DFT results

cubic InP [F$\bar{4}$3m], Zr on the In site (Zr$_{In}$) by r2SCAN+rVV10 => number of singly occupied orbitals in the +1 charge state 0.0, number of singly occupied orbitals in the 0 charge state 1
2H-WS$_2$, interstitial H atom (H$_{i}$) by r2SCAN+rVV10 => number of singly occupied orbitals in the +1 charge state 0.0, number of singly occupied orbitals in the 0 charge state 1, number of singly occupied orbitals in the -1 charge state 0.0, μ_H in the PAW sphere at defect charge state q = 0 0.09 μB